| Crystal | System | Method | Remark | Result |
|---|---|---|---|---|
| reaction Ru(cymene)(chd)* + O* → Ru(chd)* + cyclo[C(CH(CH3)2)CHCHC(CH3)(O)CHCH]* on Ru(10-11) | chd: 1,3-cyclohexadiene, cymene: p-cymene | harmonic transition-state theory on RPBE//rev-vdW-DF2 | the path may rise further; only an estimate, as no saddle converged | log10 of the forward rate constant in s⁻¹ (200 °C, per site at unit coverages) -0.8; log10 of the forward rate constant in s⁻¹ (300 °C, per site at unit coverages) 1.6; log10 of the forward rate constant in s⁻¹ (400 °C, per site at unit coverages) 3.3 |
| the reaction CHCCHCCHO* → CHCCHCCO* + H* on Rh(100) | - | harmonic transition-state theory on optB88-vdW//rev-vdW-DF2 | the same calculation in rev-vdW-DF2 missed its lab check on barriers | log10 of the forward rate constant in s⁻¹ (200 °C) 5.7; log10 of the forward rate constant in s⁻¹ (300 °C) 7.2; log10 of the forward rate constant in s⁻¹ (400 °C) 8.2; log10 of the backward rate constant in s⁻¹ (300 °C, per site at unit coverages) 5.3 |
| reaction IrCp(CO)2* → Ir(CO)2* + (Cp)* on Ir(111) precovered with 3.7 NH per nm² | cell cross-section 1.61 nm^2 | harmonic transition-state theory on optB88-vdW//rev-vdW-DF2 | the same calculation in rev-vdW-DF2 missed its lab check on clean surfaces' barriers; an adsorbate's ring lies on the surface, and has nearly left its metal; the layer has a lower arrangement that the search missed; the search may have missed a lower arrangement of the layer; may be too fast, as any rise to the separated fragments isn't counted | log10 of the forward rate constant in s⁻¹ (200 °C) 9.3; log10 of the forward rate constant in s⁻¹ (300 °C) 10.1; log10 of the forward rate constant in s⁻¹ (400 °C) 10.7 |